Computed values

When interstitial Zn in zinc-blende AlAs in F-43m is calculated with r²SCAN, the distance from the Zn atom to its nearest neighbour, Al (charge 0) is 2.53 Å.